First-principles data

GGA-PBE gives orthorhombic Bi2Se3 [No. 62] an E_form of -0.37 eV per atom. As measured, Bi2Se3 (R-3m) has a formation enthalpy of -140.2 kJ/mol, or -0.2906 eV/atom.